rhombohedral Zr2NaAsTe2 (R-3m) was studied in DFT (PBEsol), where its density of states within about 0.2 eV of the Fermi level equals 0.312 states/eV per atom, its shear modulus (Hill average) equals 30.44 GPa, its Young's modulus (Hill average) equals 77.41 GPa, its elastic constant C11 equals 102.5 GPa, its elastic constant C12 equals 38.19 GPa and its elastic constant C13 equals 36.93 GPa.

Within hybrid DFT (HSE06), Cu2Sb-type MnAlGe (P4/nmm) (+1% biaxial strain in the (110) plane) is found to have a density of states within about 0.2 eV of the Fermi level of 0.257 states/eV per atom, a spin polarisation near the Fermi level of -7.84 % and a largest spin moment on one atom of 3.878 μB. As measured, unstrained MnAlGe (Cu2Sb type, P4/nmm) has an ordered moment of 1.7 μB (for Mn, M(I) site).

Within DFT (PBEsol), rhombohedral In4NPAs2 (R3m) (uniaxial strain ∥ [1-100]: +2%, transverse dimensions constant) is found to have a density of states within about 0.2 eV of the Fermi level of 0.097 states/eV per atom, an energy relative to the unstrained cell of 2.872 meV/atom and a uniaxial stress, positive in tension of 1.887 GPa.

Within hybrid DFT (HSE06), tetragonal Sn2LaMg (P4/mmm) is found to have a density of states within about 0.2 eV of the Fermi level of 0.551 states/eV per atom, a shear modulus (Hill average) of 29.40 GPa, a Young's modulus (Hill average) of 74.98 GPa, an elastic constant C11 of 78.14 GPa, an elastic constant C12 of 40.97 GPa and an elastic constant C13 of 39.65 GPa.

LaPdMgGa2 (F222) was studied in DFT (r2SCAN), where its density of states within about 0.2 eV of the Fermi level equals 0.687 states/eV per atom.

CaAuAs (P-6m2) (+3% uniaxial strain along [1-100]) was studied in hybrid DFT (HSE06), where its density of states within about 0.2 eV of the Fermi level equals 0.181 states/eV per atom, its mean Fermi velocity equals 4.533 10⁵ m/s, its energy relative to the unstrained cell equals 5.971 meV/atom and its uniaxial stress, positive in tension equals 2.560 GPa.

tetragonal Cu8Ru (I4/mmm) was studied in hybrid DFT (HSE06), where its density of states within about 0.2 eV of the Fermi level equals 0.380 states/eV per atom.

Within rVV10, Zr3S5Te (P3m1) is found to have a density of states within about 0.2 eV of the Fermi level of 0.244 states/eV per atom, a shear modulus (Hill average) of 21.55 GPa, a Young's modulus (Hill average) of 53.92 GPa, an elastic constant C11 of 110.5 GPa, an elastic constant C12 of 24.37 GPa and an elastic constant C13 of 12.42 GPa.

Within v2-sregTM, orthorhombic ZrBe (Cmcm) is found to have a density of states within about 0.2 eV of the Fermi level of 1.331 states/eV per atom and a mean Fermi velocity of 2.632 10⁵ m/s.

Within hybrid DFT (HSE06), rhombohedral Pb3Si2 (R-3m) (in the Sn3Si2 lattice) is found to have a density of states within about 0.2 eV of the Fermi level of 0.098 states/eV per atom.

Within BEEF-vdW, CuIn2 (P4/mmm) is found to have a density of states within about 0.2 eV of the Fermi level of 0.383 states/eV per atom and a mean Fermi velocity of 11.15 10⁵ m/s.

tetragonal In3HfY2 (P4/mmm) (in the Sc2HfIn3 lattice) was studied in DFT (r2SCAN), where its density of states within about 0.2 eV of the Fermi level equals 0.752 states/eV per atom, its Drude plasma energy (mean over directions) equals 4.295 eV, its Drude plasma energy (in the basal plane) equals 4.723 eV, its Drude plasma energy (along c) equals 3.274 eV, its resistivity times mean free path, ρλ (mean over directions) equals 13.99 10⁻¹⁶ Ω m² and its resistivity times mean free path, ρλ (in the basal plane) equals 11.42 10⁻¹⁶ Ω m².

Within WC, trigonal Ga2Ti6N (P-3m1) is found to have a density of states within about 0.2 eV of the Fermi level of 1.078 states/eV per atom.

hexagonal AlPd2Y (P6_3/mmc) (under 12 GPa) was studied in DFT (r2SCAN), where its density of states within about 0.2 eV of the Fermi level equals 0.513 states/eV per atom.

Within optB86b-vdW, orthorhombic cobalt phosphoselenide (Pmn2_1) is found to have a density of states within about 0.2 eV of the Fermi level of 0.103 states/eV per atom.

Within DFT (r2SCAN), D022 TaPd3 (I4/mmm) (-1.5% biaxial strain in the (001) plane) is found to have a density of states within about 0.2 eV of the Fermi level of 0.327 states/eV per atom, a mean Fermi velocity of 5.708 10⁵ m/s, an energy relative to the unstrained cell of 7.591 meV/atom and a mean in-plane stress, positive in tension of -5.481 GPa.